Calculated properties

Calculations on Pt replacing Si in D03 Fe3Si (1 in 8) with rev-vdW-DF2 (remark: doubtful: it includes the strain energy of another functional's geometry) yield a substitution energy of 1.9 eV.
Calculations on Sb replacing Sn (next to 3 Ge and 1 Sn) in Sn3Ge3Si2 (space group Pm) (1 in 12) with PET-MAD-S 1.6 (machine-learned potential) yield a substitution energy of 0.3 eV.
Calculations on Al replacing Zn (site 3 of 6) in Zn6Mg2S5Se3 (space group P3m1) (1 in 18) with SevenNet-0 (machine-learned potential) yield a substitution energy of -0.3 eV.
Calculations on Te replacing Se (site 2 of 5) in Sn2Zr2S3Se5 (space group P3m1) (1 in 20) with rVV10 yield a substitution energy of 0.8 eV.
With DFT-HSE06, we obtain for Li replacing Ni in Al4NiRh2Ru (space group Amm2) (1 in 4) a substitution energy of 1.2 eV.
Calculations on Zr substituting for Ta in Ta3Cu (space group Pm-3n) (1 in 24) with SevenNet-l3i5 (machine-learned potential) yield a substitution energy of 0.2 eV.
With r2SCAN+SOC, we obtain for Sn substituting for Ge in BaNi2Ge (space group P63/mmc) (1 in 8) (remark: doubtful: it includes the strain energy of another functional's geometry) a substitution energy of 0.5 eV.
Calculations on Ta replacing Mo (site 2 of 2) in MoCa3O6 (space group R-3) (1 in 4) with r2SCAN+rVV10 yield a substitution energy of -1.2 eV.